Compound  Symmetry  Case  Theory  Remark  Result
SrCuSb  P6_3/mmc  Sr_i  r²SCAN+rVV10 with HSE06 band edges  further charges may be stable  number of unpaired electrons per defect of charge +2 0.00; number of unpaired electrons per defect of charge +1 1; number of unpaired electrons per defect of charge 0 0.00
B4C  Cm  Cl on C's site, site 2a at 0.57 0 0.92  r²SCAN with HSE06 band edges  further charges may be stable  trap level Et − Ev (+2/+3) 0.67 eV; trap depth Ec − Et (+2/+3) 3.13 eV; trap level Et − Ev (+1/+2) 1.29 eV; trap depth Ec − Et (+1/+2) 2.51 eV; trap level Et − Ev (0/+1) 2.21 eV; trap depth Ec − Et (0/+1) 1.59 eV
anatase (TiO2)  -  Nb_Ti-V_O  HSE06 hybrid DFT  at or just beyond a band edge in HSE06  trap level Et − Ev (+2/+3) 3.69 eV; trap depth Ec − Et (+2/+3) -0.04 eV
MgZn2Te3  Cc  Te_Zn, Wyckoff site 4a, (x, y, z) = (0.0, 0.25, 0.5), atomic chemical potentials minimizing the defect formation energy  r²SCAN+rVV10 with HSE06 band edges  -  ΔEf(q = +2) with the Fermi energy at the VBM 1.05 eV; ΔEf(q = +1) with the Fermi energy at the VBM 1.25 eV; ΔEf(q = 0) with the Fermi energy at the VBM 1.91 eV; ΔEf(q = -1) with the Fermi energy at the VBM 3.38 eV; ΔEf(q = -2) with the Fermi energy at the VBM 5.17 eV